We ran DFT-HSE06 on cubic ordered Ba₀.₂₅Sr₀.₇₅S in Pm-3m (remark: doubtful: it includes the strain energy of another functional's geometry) and found that its energy of mixing from SrS and BaS in the Fm-3m structure is 32.26 meV/atom.
We ran DFT-HSE06 on cubic ordered Ba₀.₇₅Sr₀.₂₅S in Pm-3m (remark: doubtful: it includes the strain energy of another functional's geometry) and found that its energy of mixing from SrS and BaS in the Fm-3m structure is 24.80 meV/atom.